Simulation summary

Ti<sub>2</sub>ZrO<sub>2</sub> (Cmmm, orthorhombic) was studied in r2SCAN, where its net magnetic moment equals 0.0 μB/atom.

RhAlLi<sub>2</sub>S<sub>4</sub> (P2<sub>1</sub>/m, monoclinic) was studied in r2SCAN, where its net magnetic moment equals 0.0 μB/atom.